[r²SCAN+rVV10 with HSE06 band edges] R-3c AlF3(01-12) on Cmc21 Ge2ON2(010): valence offset (film less substrate) = -3.47 eV, conduction offset (film less substrate) = 2.82 eV